* full-Heusler TiAlRu<sub>2</sub>, (110)-oriented surface, film thickness 6.4 Å: r2SCAN (remark: doubtful: it includes the strain energy of another functional's geometry) surface formation energy 2.5 J m-2
* orthorhombic As1 Nb1 P1 Ta1 (Imm2, #44), (010)-oriented surface, film thickness 3.4 Å: PBE surface formation energy 1.8 J m-2
* rhombohedral Cd2 Hg2 Se1 Te3 (R3m, #160), (11-20)-oriented surface, film thickness 9.3 Å: PBE+D3(BJ) (remark: doubtful: it includes the strain energy of another functional's geometry) surface formation energy 0.3 J m-2
* rhombohedral Al1 H3 (R-3c, #167), (11-20)-oriented surface, film thickness 11.2 Å: PET-OMAD-S+D3(BJ) (machine-learned potential) surface formation energy 0.9 J m-2
* rhombohedral Ag1 Al1 (R-3m, #166), (11-20)-oriented surface, film thickness 5.8 Å: PBEsol surface formation energy 1.0 J m-2
* orthorhombic O4 Ti1 W1 (Pmn2<sub>1</sub>, #31), (100)-oriented surface, film thickness 7.1 Å: PBEsol surface formation energy 1.6 J m-2
* Cd2STe (R3m), (11-20) surface, 4.4 Å film: rSCAN (remark: doubtful: it includes the strain energy of another functional's geometry) surface formation energy 0.2 J m-2
* orthorhombic ordered TaAs<sub>0.5</sub>P<sub>0.5</sub> (Imm2, #44), (010)-oriented surface, film thickness 10.1 Å: r2SCAN (remark: doubtful: it includes the strain energy of another functional's geometry) surface formation energy 2.7 J m-2
* orthorhombic Co1 Fe1 (Cmmm, #65), (100)-oriented surface, film thickness 5.6 Å: EAM (force field) surface formation energy 2.0 J m-2
* delta-TiN, (001)-oriented surface, film thickness 19.1 Å: MEAM (force field) surface formation energy 1.3 J m-2
* TaVN2 (Imm2), (100) surface, 5.7 Å film: PBE surface formation energy 3.2 J m-2
* monoclinic Co1 F4 Li1 (P2<sub>1</sub>/c, #14), (010)-oriented surface, film thickness 7.2 Å: WC (remark: not the ground state; doubtful: it includes the strain energy of another functional's geometry) surface formation energy 0.5 J m-2
* hexagonal Na<sub>3</sub>Sb, (0001)-oriented surface, film thickness 14.3 Å: SCAN (remark: doubtful: it includes the strain energy of another functional's geometry) surface formation energy 0.3 J m-2
* orthorhombic N3 Nb1 Ti2 (Immm, #71), (010)-oriented surface, film thickness 4.3 Å: PBEsol (remark: doubtful: it includes the strain energy of another functional's geometry) surface formation energy 1.6 J m-2
* WC-type TaN, (11-20)-oriented surface, film thickness 4.4 Å: PET-OMat-S (machine-learned potential) surface formation energy 2.6 J m-2
* CGeSi6 (P3m1), (11-20) surface, 7.4 Å film: PBE surface formation energy 0.7 J m-2
* rhombohedral Al2 As4 Ga3 Sb1 (R3m, #160), (11-20)-oriented surface, film thickness 6.1 Å: PBEsol surface formation energy 0.7 J m-2
* rhombohedral C4 Ge1 Si3 Sn2 (R3m, #160), (11-20)-oriented surface, film thickness 6.8 Å: PBEsol surface formation energy 1.4 J m-2
* Ga2AlN3 (P3m1), (11-20) surface, 8.0 Å film: PBE surface formation energy 1.9 J m-2
* cubic Al2 Pd1 (Fm-3m, #225), (111)-oriented surface, film thickness 10.3 Å: PBE surface formation energy 1.1 J m-2
* rhombohedral ordered Sc<sub>0.75</sub>Al<sub>0.25</sub>N (R-3m, #166), (11-20)-oriented surface, film thickness 7.8 Å: PBE surface formation energy 2.6 J m-2
* trigonal Cd1 Ni1 O2 (P3m1, #156), (11-20)-oriented surface, film thickness 4.9 Å: LDA surface formation energy 0.8 J m-2
* omega-phase Ti, (11-20)-oriented surface, film thickness 4.5 Å: MEAM (force field) surface formation energy 2.0 J m-2; vs expt.: Ti (P63/mmc): mean surface energy 1.7 J/m²
* orthorhombic Mo1 Nb1 (Cmmm, #65), (010)-oriented surface, film thickness 4.5 Å: PBEsol surface formation energy 2.8 J m-2